adsorbate-free Ru(0001), surface Ru atom (bonded to 9 Ru, and to C of the adsorbate; 0.1 Å above the adsorbate-free surface's top heavy atom; one of 2 alike) beside reacted GaEt3 (split into C2H5Ga (on Ru) and 2 × C2H5 (on Ru)), coverage 0.99 per nm² by PBEsol ΔSCF on r2SCAN+rVV10 geometries (remark: its lab check passed, but had no case like this; other products may be lower) => core-level Ru 3d5/2 binding energy (from the Fermi level, calibrated to one measured line) 279.78 eV, core-level Ru 3d5/2 binding-energy shift (relative to the substrate's own line) -0.21 eV
bare, unpassivated (110) RuAl, surface Ru atom (bonded to 6 Al and 4 Ru, and to Cl of the adsorbate; level with the adsorbate-free surface's top heavy atom; one of 2 alike) beside reacted SiMe2Cl2 (split into C2H6Si (on Ru) and 2 × Cl (on Al and Ru)), coverage 1.00 per nm² by r2SCAN ΔSCF on r2SCAN+rVV10 geometries (remark: its lab check passed, but had no case like this; its calibration, in a metal, may not carry over; other products may be lower) => core-level Ru 3d5/2 binding energy (from the Fermi level, calibrated to one measured line) 278.58 eV